Simulation summary

With TASK, we obtain for interstitial O near the interface of HfO2/SiO2 on Si0.5Ge0.5(001) strained to Si (0.8 Å into the amorphous SiO2 from interface 1, the upper (001) face of Si0.5Ge0.5 against SiO2, bonded to 2 Si at charge 0, bonded to 2 Si at charge -2) (remark: one site in one model; one charge is only metastable; includes a wider rearrangement of the stack; its rebonding leaves an atom further out short of a bond; not converged with the cell's size; its depth differs with its charge; the same calculation in HSE06 missed its lab check) a transition level above valence band of Si0.5Ge0.5 (-1/-2) of -0.04 eV.
With DFT-r2SCAN, we obtain for antipolar orthorhombic (Pbca) HfO2 with Be on 3.12% of the cation sites and compensating vacancies on 1.56% of the O sites (clamped to the polar phase's (001) plane at 0% biaxial strain, in its own lowest orientation, one quasi-random Hf31BeO63 cell) (remark: not checked against measurements) a shortest edge of the pseudocubic cell of 5.014 Å, a middle edge of the pseudocubic cell of 5.045 Å and a longest edge of the pseudocubic cell of 5.248 Å.
Calculations on titanium in an interstitial position (Ti$_\text{i}$) in gallium nitride (GaN) (defect charge of +4) with DFT-r2SCAN (remark: such values missed their lab check) yield an initial-state N 1s binding-energy shift from the perfect crystal (one atom 1.8 Å from the defect's centre) of 2.37 eV, an initial-state N 1s binding-energy shift from the perfect crystal (mean over 2 atoms 2.0 Å from the defect's centre) of 2.51 eV, an initial-state N 1s binding-energy shift from the perfect crystal (mean over 2 atoms 2.3 Å from the defect's centre) of 2.26 eV, an initial-state N 1s binding-energy shift from the perfect crystal (one atom 2.7 Å from the defect's centre) of 1.93 eV and an initial-state N 1s binding-energy shift from the perfect crystal (one atom 3.7 Å from the defect's centre) of 1.40 eV.
Calculations on a ruthenium substitutional on aluminum (Ru$_\text{Al}$) in aluminum nitride (AlN) (charge -1, spin 1, about C3v symmetry, nucleus: Al with 4 N at 1.85 to 1.92 Å, 2.92 Å from the atom with the most spin, mean of 3 alike) with r2SCAN on HSE06 geometries (remark: the ground state is unsure; the isotropic part lacks core polarization) yield an isotropic ²⁷Al hyperfine coupling a of -1.17 MHz and an axial ²⁷Al hyperfine coupling b (A∥ = a + 2b) of 0.75 MHz.
With PW6B95-D3(BJ)//ωB97X-D3(BJ), we obtain for the reactant complex of the gas-phase protolysis Ru(Me-amd)2(CO)2 + (CH3)3CNH2 → Ru((CH3)3CNH)(Me-amd)(CO)2 + HMe-amd (singlet; HMe-amd: N,N'-dimethylacetamidine, Me-amd: N,N'-dimethylacetamidinate) (remark: not checked against measurements) an enthalpy at 298 K relative to the separated reactants of -29.1 kJ/mol.
Calculations on a hydroxyl's O at interstitial H (charge +1) in amorphous In-Zn mixed oxide with a molar In-to-Zn ratio of 1:1 with LAK with a full core hole on r2SCAN geometries (remark: such values missed their lab check; a learned potential made the glass; some sites aren't minima in HSE06; some sites include a lasting rearrangement of the glass) yield a shift of the onset of the O K-edge absorption (relative to the same atom without the defect, highest of 28 sites) of 2.38 eV, a scatter (1σ) of the shift of the onset of the O K-edge absorption (over 28 sites) of 0.31 eV, a shift of the onset of the O K-edge absorption (relative to the same atom without the defect, mean over the 9 sites where it's bonded to 2 In and 1 Zn) of 1.87 eV, a shift of the onset of the O K-edge absorption (relative to the same atom without the defect, mean over the 8 sites where it's bonded to 3 In) of 2.02 eV, a shift of the onset of the O K-edge absorption (relative to the same atom without the defect, mean over the 6 sites where it's bonded to 1 In and 2 Zn) of 2.02 eV and a shift of the onset of the O K-edge absorption (relative to the same atom without the defect, mean over the 4 sites where it's bonded to 3 Zn) of 1.80 eV.
Calculations on a Ga atom (bonded to 2 O at 1.95 Å and 1 Sb at 2.61 Å; 0.4 Å into the GaSb from the interface) in a stack of Al$_2$O$_3$ on gallium-terminated (001) GaSb with r2SCAN ΔSCF on HSE06 geometries (remark: atoms' shifts narrowly missed their lab check; one small model of the interface) yield a core-level Ga 2p binding-energy shift (relative to the mean line inside the GaSb) of 0.76 eV.
With RPBE//r2SCAN+rVV10, we obtain for the removal of one surface atom as TiF4(g) on fluorinated anatase TiO2(001), with 4.7 terminal F per nm², after adsorbing 3.1 HF per nm² (1.28 nm² cell) (remark: not checked against measurements; a rebuilt layer, which a real surface needn't reach; an upper bound) a removal energy (at the easiest site found, with any ligands taken from the surface) of 1.00 eV.
With ωB97M-V/SMD//B3LYP-D4, we obtain for hydrolytic Si–H bond scission in Si(SiH$_3$)$_2$F–H promoted by the acid H$_3$O⁺ in aqueous solution (silicon cluster model) (associative attack at 1 molar etchant, with 3 more water molecules included explicitly) (remark: this method missed its lab check; probably too high, as the hydronium must stay beside the bond) a Gibbs energy barrier at 25 °C (largest rise from the reactants or any minimum reached first) of 109.1 kJ/mol, a log10 of the Eyring rate per bond in s⁻¹ (25 °C, 1 mol/L of etchant) of -6.3 and a log10 of the second-order Eyring rate constant per bond in L mol⁻¹ s⁻¹ (25 °C, dilute limit) of -6.3.
Calculations on interstitial Fe in ferroelectric LiNbO3 in R3c (in the growth that favours it most, with chemical potentials relative to the elements of 0 eV for Fe) with r2SCAN with HSE06 band edges (remark: a lower state may be missing; not checked against measurements) yield a formation energy with Fermi level at valence band top (charge +4) of -10.73 eV, a formation energy with Fermi level at valence band top (charge 0) of 2.93 eV and a formation energy with Fermi level at valence band top (charge -2) of 12.38 eV.
Calculations on the gas-phase protolysis MoCl2F4 + HCl → MoCl3F3 + HF with transition-state theory with Eckart tunneling on ωB97M-V//ωB97X-D3(BJ) (remark: this method missed its lab check on rates) yield a log10 of the rate constant in cm³ molecule⁻¹ s⁻¹ (100 °C, high-pressure limit) of -25.7, a log10 of the rate constant in cm³ molecule⁻¹ s⁻¹ (200 °C, high-pressure limit) of -23.1, a log10 of the rate constant in cm³ molecule⁻¹ s⁻¹ (300 °C, high-pressure limit) of -21.4 and a log10 of the rate constant in cm³ molecule⁻¹ s⁻¹ (400 °C, high-pressure limit) of -20.2.
With ωB97X-D3(BJ), we obtain for the gas-phase ligand exchange Mo((CH3)3CN)2Cl2 + AlH3 → MoH((CH3)3CN)2Cl + AlH2Cl a transition-state entropy at 298 K and 1 bar (relative to the separated reactants, singlet path, step 2 of 2) of -174.5 J/(mol K) and a zero-point contribution to the transition-state enthalpy (relative to the separated reactants, singlet path, step 2 of 2) of 13.6 kJ/mol.